With r2SCAN+rVV10, we obtain for C10H8F3LiN4O in P-1 a rigidity modulus of 5.6 GPa, an E of 15.0 GPa, a transverse contraction ratio of 0.33, a ρ_calc of 1.60 g/cm3, a bulk modulus under hydrostatic loading of 13.4 GPa and a universal anisotropic index of 4.9. With DFT-r2SCAN, we obtain for InIr2Y5 in I4/mcm a rigidity modulus of 24.3 GPa, an E of 64.9 GPa, a transverse contraction ratio of 0.33, a ρ_calc of 7.63 g/cm3, a bulk modulus under hydrostatic loading of 64.6 GPa and a universal anisotropic index of 0.35. With r2SCAN+rVV10, we obtain for Bi2SnS4 in C2/m a rigidity modulus of 18.9 GPa, an E of 49.5 GPa, a transverse contraction ratio of 0.31, a ρ_calc of 5.80 g/cm3, a bulk modulus under hydrostatic loading of 42.1 GPa and a universal anisotropic index of 0.39. Calculations on K7Nb(SO4)6 in R-3 with DFT-r2SCAN yield a rigidity modulus of 14.8 GPa, an E of 37.4 GPa, a transverse contraction ratio of 0.27, a ρ_calc of 2.52 g/cm3, a bulk modulus under hydrostatic loading of 26.7 GPa and a universal anisotropic index of 0.98. With DFT-r2SCAN, we obtain for RhCuCa3O6 in C2/c a rigidity modulus of 56.7 GPa, an E of 147 GPa, a transverse contraction ratio of 0.29, a ρ_calc of 4.78 g/cm3, a bulk modulus under hydrostatic loading of 117 GPa and a universal anisotropic index of 0.41. With DFT-r2SCAN, we obtain for Be3ZnTe4 in P-43m a rigidity modulus of 36.6 GPa, an E of 90.3 GPa, a transverse contraction ratio of 0.23, a ρ_calc of 5.19 g/cm3, a bulk modulus under hydrostatic loading of 56.6 GPa and a universal anisotropic index of 0.36. Calculations on Mg2Ag3 in Fdd2 with DFT-r2SCAN yield a rigidity modulus of 30.7 GPa, an E of 81.0 GPa, a transverse contraction ratio of 0.32, a ρ_calc of 6.92 g/cm3, a bulk modulus under hydrostatic loading of 75.1 GPa and a universal anisotropic index of 0.95. Calculations on La3Au4Zn4 in Immm with DFT-r2SCAN yield a rigidity modulus of 17.6 GPa, an E of 49.4 GPa, a transverse contraction ratio of 0.40, a ρ_calc of 9.90 g/cm3, a bulk modulus under hydrostatic loading of 78.7 GPa and a universal anisotropic index of 0.64. With DFT-r2SCAN, we obtain for ZnAu6Ca in P4/mmm a rigidity modulus of 17.1 GPa, an E of 48.7 GPa, a transverse contraction ratio of 0.42, a ρ_calc of 13.3 g/cm3, a bulk modulus under hydrostatic loading of 106 GPa and a universal anisotropic index of 14. Calculations on CuBSeS in I212121 with DFT-r2SCAN yield a rigidity modulus of 59.5 GPa, an E of 151 GPa, a transverse contraction ratio of 0.27, a ρ_calc of 4.99 g/cm3, a bulk modulus under hydrostatic loading of 108 GPa and a universal anisotropic index of 0.57. With DFT-r2SCAN, we obtain for Pd4La3Ge2 in C2/m a rigidity modulus of 19.4 GPa, an E of 54.1 GPa, a transverse contraction ratio of 0.40, a ρ_calc of 7.95 g/cm3, a bulk modulus under hydrostatic loading of 84.9 GPa and a universal anisotropic index of 1.0. With DFT-r2SCAN, we obtain for SnAgCa in P-6m2 a rigidity modulus of 33.3 GPa, an E of 82.4 GPa, a transverse contraction ratio of 0.24, a ρ_calc of 6.01 g/cm3, a bulk modulus under hydrostatic loading of 48.4 GPa and a universal anisotropic index of 0.36. Calculations on ZrHf3Sc2N6 in C2/m with DFT-r2SCAN yield a rigidity modulus of 182 GPa, an E of 440 GPa, a transverse contraction ratio of 0.21, a ρ_calc of 9.57 g/cm3, a bulk modulus under hydrostatic loading of 254 GPa and a universal anisotropic index of 0.08. Calculations on La3Rh9P2 in P-3m1 with DFT-r2SCAN yield a rigidity modulus of 37.4 GPa, an E of 104 GPa, a transverse contraction ratio of 0.39, a ρ_calc of 9.59 g/cm3, a bulk modulus under hydrostatic loading of 162 GPa and a universal anisotropic index of 1.2. With DFT-r2SCAN, we obtain for SrSeO3 in P21/c a rigidity modulus of 27.1 GPa, an E of 69.3 GPa, a transverse contraction ratio of 0.28, a ρ_calc of 4.45 g/cm3, a bulk modulus under hydrostatic loading of 49.5 GPa and a universal anisotropic index of 1.5. Calculations on Cu3Si in Pm-3m with DFT-r2SCAN yield a rigidity modulus of 66.6 GPa, an E of 176 GPa, a transverse contraction ratio of 0.32, a ρ_calc of 7.81 g/cm3, a bulk modulus under hydrostatic loading of 164 GPa and a universal anisotropic index of 0.52. Calculations on ZrAlCuS4 in Imma with DFT-r2SCAN yield a rigidity modulus of 39.8 GPa, an E of 104 GPa, a transverse contraction ratio of 0.31, a ρ_calc of 3.86 g/cm3, a bulk modulus under hydrostatic loading of 89.6 GPa and a universal anisotropic index of 0.60. With r2SCAN+rVV10, we obtain for C12H16CdK2N12O16 in C2/m a rigidity modulus of 9.4 GPa, an E of 25.8 GPa, a transverse contraction ratio of 0.36, a ρ_calc of 2.26 g/cm3, a bulk modulus under hydrostatic loading of 25.3 GPa and a universal anisotropic index of 16. Calculations on Cd2OSe in Cmc21 with DFT-r2SCAN yield a rigidity modulus of 12.0 GPa, an E of 34.1 GPa, a transverse contraction ratio of 0.42, a ρ_calc of 6.53 g/cm3, a bulk modulus under hydrostatic loading of 71.3 GPa and a universal anisotropic index of 5.7. Calculations on Y6IrSe5 in C2/m with DFT-r2SCAN yield a rigidity modulus of 41.4 GPa, an E of 102 GPa, a transverse contraction ratio of 0.24, a ρ_calc of 6.27 g/cm3, a bulk modulus under hydrostatic loading of 64.4 GPa and a universal anisotropic index of 0.29. Calculations on CrPtSbO6 in P42nm with r2SCAN+U yield a rigidity modulus of 102 GPa, an E of 267 GPa, a transverse contraction ratio of 0.31, a ρ_calc of 7.91 g/cm3, a bulk modulus under hydrostatic loading of 232 GPa and a universal anisotropic index of 3.2. Calculations on Sn4CoY2 in Amm2 with DFT-r2SCAN yield a rigidity modulus of 35.4 GPa, an E of 91.1 GPa, a transverse contraction ratio of 0.29, a ρ_calc of 7.12 g/cm3, a bulk modulus under hydrostatic loading of 70.1 GPa and a universal anisotropic index of 0.29. Experiment gives Cu0.5In2.5S4 (alloy, spinel, Fd-3m) a density of 4.85 g/cm³ (X-ray density). Calculations on spinel In5CuS8 with DFT-r2SCAN yield a rigidity modulus of 28.8 GPa, an E of 76.7 GPa, a transverse contraction ratio of 0.33, a ρ_calc of 4.81 g/cm3, a bulk modulus under hydrostatic loading of 76.5 GPa and a universal anisotropic index of 1.2. Calculations on AgCo2Sc3 in P4/mmm with DFT-r2SCAN yield a rigidity modulus of 50.3 GPa, an E of 128 GPa, a transverse contraction ratio of 0.27, a ρ_calc of 5.85 g/cm3, a bulk modulus under hydrostatic loading of 93.2 GPa and a universal anisotropic index of 0.07.